Calculated properties

## Np2P2H [Ibam]
r²SCAN results
magnetic moment: 1.40 μ_B/atom

## CsNdIr4Si4 [P4mm]
r²SCAN results
G: 33 GPa
E: 83 GPa

## ScNb2Os4Al [P4/mmm]
r²SCAN results
bulk elastic modulus: 256 GPa

## RbZr2OTe2 [P4/mmm]
GGA-PBEsol results
formation energy per atom: -1.58 eV per atom

## Mn2TiO5 [C2/c]
HSE results
formation energy per atom: -2.31 eV per atom

## CeAl2 [I41/amd]
r²SCAN results
maximum on-site magnetic moment: 0.99 μ_B
magnetization: 0.00 T
unsigned degree of spin polarisation at EF: 0.00 %
magnetic energy difference ΔE = E_other − EFM (lowest-energy other order): -7 meV per magnetic atom
lab value: CeAl2 (Fd-3m): ordered moment 0.53 μB (for Ce)

## MgB2C2 [Pbcn]
r²SCAN results
mean atomic volume: 9.4 Å^3/atom

## LaYRu4Si4 [Cmmm]
r²SCAN results
formation energy per atom: -0.95 eV per atom

## beta-germanium diselenide [P21/c], (0 0 1) slab
r²SCAN+rVV10 results
IP: 6.04 eV

## Na8Mg9Al6SiP16 [P1]
HSE results
theoretical band-gap energy: 2.42 eV

## BiSbO2S [P21/m]
r²SCAN+D4 results
theoretical density: 6.55 g/cm3
decomposition energy (negative if stable): 34 meV atom⁻¹

## Ti2Ga2O [R-3m]
r²SCAN results
formation energy per atom: -1.19 eV per atom

## bixbyite indium sesquioxide [Ia-3]
HSE results
theoretical smallest direct gap: 2.60 eV
lab value: band gap 2.9 eV (bixbyite, direct)

## Ti2SnO5 [Cmcm]
HSE results
mean atomic volume: 18.6 Å^3/atom

## TiRhSi [Pnma]
r²SCAN results
bulk elastic modulus: 202 GPa

## Ba2Ac3O2N3 [I4/mmm], no spin
r²SCAN+rVV10 results
mean atomic volume: 21.0 Å^3/atom

## Hf5TiC4 [C2/m]
r²SCAN results
mean atomic volume: 14.4 Å^3/atom

## Li2Ca6Mg3ZrS12 [Cm]
r²SCAN+rVV10 results
magnetic moment: 0.00 μ_B/atom

## chalcopyrite GaAlAs2 [I-42d], (2 1 1) slab
r²SCAN results
surface energy: 0.93 J/m2

## V2W4O17 [C2/m]
r²SCAN results
G: 39 GPa
E: 89 GPa

## aluminium oxide [Pm]
r²SCAN results
G: 93 GPa
E: 235 GPa
lab value: Al2O3 (R-3c): shear modulus 158 GPa (ceramic, 298 K, commercial grade AD-999); Al2O3 (phase not stated): Young's modulus 400 GPa (platelets)

## Ta2O5 [P6/mmm], (10-10) surface
r²SCAN results
surface energy: 0.76 J/m2

## BiCu15CdZn8Ge7S32 [P1]
r²SCANh results
theoretical density: 4.52 g/cm3

## orthorhombic dicesium molybdate, interstitial H (H(i))
derived from HSE06, and from the study of a defect (r²SCAN, against HSE06's band edges) results
H⁺ formation energy at the hydrogen donor level: 2.06 eV